DFT results

AgCoF$_{6}$ [P$\bar{1}$]
functional: r2SCAN+U+rVV10
total magnetic moment per atom: 0.00 Bohr magnetons per atom